Simulation summary

r2SCAN+SOC gives a tin-for-antimony substitution (site 4 of 5) in monoclinic In2Ga4AsSb5 in Pm, no. 6 (10% Sn) an electronic density of states near the Fermi level (within about 0.4 eV) of 0.112 states/eV per atom.